DFT results

monoclinic hafnia, Mo interstitial defect, charge +3, spin 1/2, about C1 symmetry, nucleus: O with 1 Mo at 2.04 Å and 3 Hf at 2.17 to 2.18 Å, 2.04 Å from the atom with the most spin by HSE06 -> ¹⁷O A-tensor eigenvalue of smallest magnitude 4.32 MHz, ¹⁷O HFC principal value A_ii (second largest in magnitude) 8.71 MHz, ¹⁷O HFC principal value A_ii (greatest in magnitude) -17.4 MHz, core spin-polarisation contribution to A_iso(¹⁷O) 4.09 MHz
vapor-phase ligand metathesis of WOF4 with BH3 giving WH(O)F3 and BH2F by PW6B95-D3(BJ)//ωB97X-D3(BJ) (remark: not checked against measurements) -> singlet TS enthalpy at 298 K with respect to the isolated reactants (step 2 of 2) -35.0 kJ/mol
*CCHCH2CCCH2CH2CO → *CCHCHCCCH2CH2CO + *H over Ir(211) by rev-vdW-DF2 (remark: this method missed its lab check) -> barrier height from the adsorbed reactant to the transition state 0.67 eV
acid hydrolysis of the Si–N bond in the silicon nitride cluster model Si(NH2)(OH)2-NH2 by H3O⁺ in aqueous solution, 3 additional explicit H₂O, etchant at 1 mol L⁻¹, associative reaction path by LC-ωPBE-D3(BJ)/SMD//B3LYP-D4 (remark: this method missed its lab check) -> ΔG of the reactant complex vs. separated reactants (25 °C) -16.7 kJ/mol, Gibbs free energy of the first transition state (Si-O bond formation) relative to the separated reactants at 25 °C 4.0 kJ/mol, Gibbs free energy of the first intermediate (adduct) relative to the separated reactants at 25 °C -21.4 kJ/mol, G(INT2, adduct) − G(separated reactants) at 25 °C -3.3 kJ/mol, Int3 adduct free energy vs. free reactants (25 °C) -73.6 kJ/mol, TS4 Gibbs energy ΔG referenced to the separate reactants at 25 °C (Si–N bond rupture) -37.6 kJ/mol
amorphous In-Zn oxide (In:Zn = 1:2), In atom (neighbours O at 2.06, 2.08, 2.17, 2.20 and 2.22 Å; nearest metal Zn at 2.91 Å; 3.12 Å from the defect) at interstitial H (charge 0; as H on metal; nearest metals Zn at 1.8 Å, Zn at 1.8 Å, In at 3.0 Å, In at 3.1 Å and Zn at 3.2 Å) by r²SCAN (remark: a learned potential made the glass; the structure isn't a minimum in HSE06; this method's Ga and In couplings were 30 to 70% too small in two measured radicals; the isotropic part lacks core polarization; this form is never the stable one in HSE06) -> isotropic hyperfine constant A_iso of ¹¹⁵In -20.1 MHz, weakest principal hyperfine coupling to the indium-115 nucleus -19.7 MHz, intermediate-magnitude principal value of the ¹¹⁵In hyperfine tensor -20.1 MHz, ¹¹⁵In HFCC (largest-magnitude principal component) -20.6 MHz
surface-fluorinated wurtzite ZnO(10-10), θ(F) = 11.9 nm⁻², reaction ZnCl* + F* → Zn vacancy + ZnFCl(g) at a top Zn atom (originally bonded to 4 F and 1 O), in-plane supercell area: 1.34 nm2 by rev-vdW-DF2//r2SCAN+rVV10 (remark: not checked against measurements; the surface is metastable, as it has a lower form) -> E_des of the etch product 2.15 eV
N_O defect in amorphous InGaZnO4, at an O site originally bonded to Ga at 1.88 Å, Zn at 2.06 Å, Ga at 2.15 Å, In at 2.18 Å by DD-PBE0 (remark: a learned potential made the glass; not checked against measurements, and a related check on crystals missed; a single hole may be bound too weakly; one site in one model; may include the glass's own relaxation; includes a lasting rearrangement of the glass) -> effective electron–electron correlation energy U 0.06 eV
Al2O3 (amorphous, 7.2 surface OH per nm²), surface O atom (bonded to 3 Al; 2.8 Å below the surface's top heavy atom; O-Al 1.76 to 1.85 Å; one of 6 alike) by r2SCAN on r2SCAN+rVV10 geometries (remark: one small patch, and a learned potential made the glass; the surface is metastable, as it has a lower form) -> ground-state q_Bader(O) -1.66 e, Bader atomic charge q(O) in the core-hole final state, hole charge counted -0.93 e, range (max − min) of O 1s shifts over like atoms in the initial-state approximation 0.46 eV
Ga vacancy decorated with 2 H near the a-Al2O3/a-InGa3Zn2O8 heterointerface, in the amorphous InGa3Zn2O8, 2.2 Å away from interface 1 by HISS (remark: one site in one model; shallow levels aren't counted; includes a wider rearrangement of the stack) -> stable defect charge at E_F − E_V = 0, with E_V that of a-InGa3Zn2O8 3 e, stable charge state with the Fermi level at the conduction band minimum of a-InGa3Zn2O8 -1 e
gas-phase reaction BHBr2 → BBr + HBr by ωB97M-V (remark: this method missed its lab check on main-group barriers) -> activation enthalpy ΔH‡ at 298 K, one step 339.2 kJ/mol, Eyring activation entropy at 298 K and 1 bar (single step) 15 J/(mol K)
nonpolar orthorhombic Pbcn HfO2 co-doped with 6.25% Sc on the cation sublattice and 3.12% F on the anion sublattice, unstressed, disorder represented by a single Hf30Sc2O62F2 quasirandom cell by HSE06 on r2SCAN+rVV10 geometries (remark: not checked against measurements) -> ΔE_HOMO relative to the polar Pca2_1 phase, aligned at the anions -0.38 eV, conduction band edge relative to that of the polar Pca21 phase, with levels aligned at the anions 0.04 eV
NH3/O-terminated TiN(111), the O filling every site of the would-be next N layer, undissociated, 1.08 molecules/nm² by r2SCAN+rVV10 (remark: an idealized termination) -> min. d(N–Ti), adsorbate N to surface Ti 2.21 Å, largest change in N-H bond length on adsorption 0.002 Å
rutile TiO2 with 1 Ti replaced by Zr in a supercell of 8 formula units, (001) film, +2% epitaxial strain, C2 phase, parent rutile axes a ≤ b by LDA (remark: the same calculation in r2SCAN+rVV10 missed its lab check; functionals disagree on how polar it is; the cell is polar, so this may be a frozen ferroelectric's response; r2SCAN+rVV10 missed a lab check of how strain shifts anatase's soft mode; undoped rutile TiO2 comes out much too soft) -> soft-mode frequency (E ∥ a) 25 cm⁻¹, soft-mode frequency along the b axis 25 cm⁻¹, soft-mode frequency ω_s in the c direction 96 cm⁻¹, fractional soft-mode contribution to ε_ion along a 0.63, relative weight of the soft mode in the phonon part of the permittivity (E ∥ b) 0.63, fraction of the c-axis ionic permittivity due to the soft mode 0.40
gaseous SiHCl3⁻, doublet, anion of: trichlorosilane (TCS) by ωB97X-D3(BJ) -> d(Si–H) 1.486 Å, shortest central atom–ligand distance d(Si–Cl) 2.119 Å, maximum Si–Cl distance (central atom to ligand) 2.270 Å, smallest Cl–Si–Cl bond angle 98 °, largest chlorine–silicon–chlorine bond angle 160 °, smallest Cl–Si–H bond angle 94 °
monoclinic Hf0.5Zr0.5O2 of space group P21/c doped with La (6.25% of cation sites) and Ga (6.25% of cation sites), compensated by vacancies on 3.12% of O sites, unstressed, disorder represented by a single Hf14Zr14La2Ga2O62 quasirandom cell by r2SCAN+rVV10 -> ⟨Z*⟩ of La 4.24 e, ⟨Z*⟩ of Hf 5.12 e, ⟨Z*⟩ of Zr 5.23 e, ⟨Z*⟩ of Ga 3.49 e, ⟨Z*⟩ of O -2.58 e
isolated W⁰–W⁰ atom pair, lowest-energy electronic solution found, vs. two non-interacting atoms by scalar-relativistic Hartree-Fock (remark: not checked against measurements) -> interaction energy at a separation of 1 Å 268.8 eV
CH2C* → CH2* + C* on Ru(10-11) by rev-vdW-DF2 (remark: this method missed its lab check) -> barrier height from the adsorbed reactant to the transition state 1.12 eV
rutile SnO2 in P42/mnm, C on O's site, charge -1, spin 1/2, about C2v symmetry, nucleus: Sn with 6 O at 1.99 to 2.08 Å, 4.72 Å from the atom with the most spin by r2SCAN on HSE06 geometries -> Voronoi spin population of the atom -0.001 electrons
interstitial Ba in amorphous Si3N4, q = 0, cell-to-cell mean by DD-PBE0 on r2SCAN geometries (remark: not checked against measurements; a learned potential made the glass; the guest binds to a flaw of the glass in some cells; a lower path may be missing) -> E_m (10 Å, from lowest-energy site) 7.92 eV
gaseous bis(diethylamino)silane (SiH2(NEt2)2), C atom (bonded to 3 H and C; one of 4 alike), molecule in vacuo by HSE06 ΔSCF on r2SCAN+rVV10 geometries -> C 1s core ionization energy (vacuum-level reference, calibrated using one measured peak) 290.21 eV, ΔE_B(C 1s) relative to C bound to 4 H in CH4(g) -0.63 eV
tetragonal Ga3 Re1 in P4_2/mnm, No. 136, r2SCAN-relaxed structure by r2SCAN + SOC -> ρ₀λ product along a (constant mean free path approximation) 40.3 ×10⁻¹⁶ Ω m², ρλ along the c axis at constant λ 40.6 ×10⁻¹⁶ Ω m², resistivity × mean free path (constant MFP, based on direction-averaged conductivity) 40.4 ×10⁻¹⁶ Ω m²
rhombohedral Ni3C (nickel carbide) in R-3c, No. 167, r2SCAN-relaxed structure by r2SCAN + Boltzmann transport with a constant relaxation time (remark: this method missed its lab check on Hall coefficients for a constant mean free path) -> normal Hall coefficient at 295 K (low field along a, negative for n-type conduction) -1.04 ×10⁻¹⁰ m³/C, ordinary Hall coefficient R_0 in the low-field limit (T = 295 K, H ∥ c, negative for electrons) 1.72 ×10⁻¹⁰ m³/C, orientationally averaged weak-field ordinary Hall coefficient at 295 K -0.120 ×10⁻¹⁰ m³/C
layered Ruddlesden-Popper perovskite Ba3Ti2O7, (001) film at 0% biaxial strain, space group Fmm2, the ideal Ruddlesden-Popper cell's axes a ≤ b by r2SCAN+rVV10 (remark: not checked against measurements; functionals disagree on how polar it is; the cell is polar, so this may be a frozen ferroelectric's response) -> formal-charge ionic polarization 13.1 μC cm⁻²
gas-phase reaction [Al(vinyl)3]2 → 2 Al(vinyl)3 by CCSD(T)//PBE0-D3(BJ) (remark: not checked against measurements) -> ΔH_diss(298 K) 96.3 kJ/mol
zinc-blende GeSi, Br substituting for Ge, ordered model, q = +1, n_def = 1×10²⁰ cm⁻³, without phonon-carrier scattering by PBEsol (partly with r2SCAN force constants) + T-matrix and Boltzmann transport (remark: the same calculation in r2SCAN missed its lab check on dopants that give free carriers; rough, as its electronic state depends on the k-points; the real, disordered material conducts heat much less well) -> average phonon-defect relaxation rate 1/τ at 0.5 THz, force-constant change only 0.091 ns⁻¹, average phonon-defect relaxation rate 1/τ at 1 THz, force-constant change only 1.7 ns⁻¹, average phonon-defect relaxation rate 1/τ at 1.5 THz, force-constant change only 20 ns⁻¹, average phonon-defect relaxation rate 1/τ at 2 THz, force-constant change only 150 ns⁻¹, average phonon-defect relaxation rate 1/τ at 3 THz, force-constant change only 95 ns⁻¹, average phonon-defect relaxation rate 1/τ at 4 THz, force-constant change only 110 ns⁻¹
amorphous In-Ga-Zn oxide (In:Ga:Zn = 2:1:1), Ga atom (bonded to 5 O at 1.88 to 2.19 Å), defect-free, quenched sample 5 by HSE06 on r2SCAN geometries (remark: such values missed their lab check; a learned potential made the glass) -> gallium-71 quadrupolar coupling C_Q 10.8 MHz
WOF2 on Si-terminated tetragonal WSi2(112) by optB88-vdW//rev-vdW-DF2 (remark: the same calculation in rev-vdW-DF2 missed its lab check on binding energies; some starts fell apart, so it may be short-lived) -> G_ads (harmonic), 10 Pa, 200 °C -1.97 eV, G_ads (harmonic), 10 Pa, 300 °C -1.68 eV, G_ads (harmonic), 10 Pa, 400 °C -1.40 eV
a free-standing (010) film of 6 cation layers cut from monoclinic (P21/c) ZrO2, with 2 NH3 taken up on each face per 27 Å² cell by HSE06 on r2SCAN+rVV10 geometries (remark: not checked against measurements) -> E_surf (mean of both faces, relative to the crystal and free NH3 at 0 K) 0.76 J/m2, energy above the monoclinic bulk (space group P21/c), with NH3 referenced to the free molecule at 0 K 211.4 meV per cation, average adsorption energy E_ads per NH3 molecule, referenced to the clean slab (negative if favourable) -0.450 eV
wurtzite Al0.67Sc0.33N with La on 2.08% of the cation sites, stress-free, one quasi-random Al31Sc16LaN48 cell, uniform polarization reversal through the layered hexagonal structure by r²SCAN (remark: not checked against measurements) -> polarization switching barrier 116.1 meV per formula unit, energy of the switched state relative to the initial state, with the dopant sites unchanged 11.3 meV per formula unit, switched charge density along c divided by two (P_s) 110.0 μC cm⁻²
hexagonal VN (vanadium nitride) in P-6m2, No. 187, vanadium vacancy diffusion, self-diffusion, μ limits set by elemental reference phases or by vacancy formation energy reaching zero, no competing compounds included by r²SCAN (remark: this method missed its lab check; diffusion in real samples may be far faster) -> V-rich activation energy for diffusion via equilibrium vacancies 7.20 eV, N-rich activation energy for diffusion via equilibrium vacancies 4.49 eV
Zr7P4 in C2/m, r2SCAN structure, axes b < c < a by PBEsol + Boltzmann transport with a constant relaxation time (remark: the same calculation in r2SCAN missed its lab check on Hall coefficients for a constant mean free path; the mean Hall coefficient's sign depends on the scattering that is assumed; so anisotropic that a polycrystal's value can lie far from the mean) -> orientationally averaged weak-field ordinary Hall coefficient at 295 K 3.00 ×10⁻¹⁰ m³/C
the aqueous cleavage of the Ge-O bond of Ge(OH)3-OSiH3 (a cluster model of SiGe's oxide) by HCl, 3 further explicit waters, etchant at 1 mol/L, its parts already together, associative path by B3LYP-D4/C-PCM (remark: this method missed its lab check) -> Gibbs free energy rise ΔG (25 °C, between the two barrier-defining points of ωB97M-V) 29.6 kJ/mol